First-principles data

Mg_Cu defect 4.1 Å below the Cu(111) surface by rev-vdW-DF2 -> perpendicular height of magnesium measured from the outermost atoms of the clean surface -4.10 Å, Mg displacement from the ideal lattice site 0.04 Å, Mg–Cu nearest-neighbour distance 2.58 Å, net Bader charge of Mg 1.50 e, maximum relaxation distance of any host atom 0.09 Å
Mg in place of one Ir atom 4.6 Å below the stepped Ir(211) surface by rev-vdW-DF2 -> perpendicular height of magnesium measured from the outermost atoms of the clean surface -4.59 Å, Mg displacement from the ideal lattice site 0.01 Å, Mg–Ir nearest-neighbour distance 2.72 Å, net Bader charge of Mg 1.55 e, maximum relaxation distance of any host atom 0.03 Å
one Mg atom replacing one Si atom 2.5 Å under the Si-terminated (112) face of MoSi2 in its tetragonal form by rev-vdW-DF2 -> perpendicular height of magnesium measured from the outermost atoms of the clean surface -2.47 Å, Mg displacement from the ideal lattice site 0.08 Å, Mg–Si nearest-neighbour distance 2.53 Å, Mg–Mo nearest-neighbour distance 2.65 Å, net Bader charge of Mg 1.48 e, maximum relaxation distance of any host atom 0.24 Å
Mg in place of one Al atom 4.4 Å below the Al/Ir-terminated IrAl(110) surface by rev-vdW-DF2 -> perpendicular height of magnesium measured from the outermost atoms of the clean surface -4.39 Å, Mg displacement from the ideal lattice site 0.00 Å, Mg–Ir nearest-neighbour distance 2.61 Å, Mg–Al nearest-neighbour distance 2.98 Å, net Bader charge of Mg 1.54 e, maximum relaxation distance of any host atom 0.07 Å
Mg in place of one Al atom 4.1 Å below the Al/Co-terminated CoAl(110) surface by rev-vdW-DF2 -> perpendicular height of magnesium measured from the outermost atoms of the clean surface -4.11 Å, Mg displacement from the ideal lattice site 0.01 Å, Mg–Co nearest-neighbour distance 2.50 Å, Mg–Al nearest-neighbour distance 2.83 Å, net Bader charge of Mg 1.49 e, maximum relaxation distance of any host atom 0.08 Å
Mg substituting for one Co atom at a depth of 4.3 Å in Co/Si-terminated CoSi(100) by rev-vdW-DF2 -> perpendicular height of magnesium measured from the outermost atoms of the clean surface -4.32 Å, Mg displacement from the ideal lattice site 0.05 Å, Mg–Si nearest-neighbour distance 2.48 Å, Mg–Co nearest-neighbour distance 2.59 Å, net Bader charge of Mg 1.51 e, maximum relaxation distance of any host atom 0.22 Å
Mg_Mo defect 3.0 Å below the Mo(100) surface by rev-vdW-DF2 -> perpendicular height of magnesium measured from the outermost atoms of the clean surface -3.04 Å, Mg displacement from the ideal lattice site 0.01 Å, Mg–Mo nearest-neighbour distance 2.76 Å, net Bader charge of Mg 1.48 e, maximum relaxation distance of any host atom 0.11 Å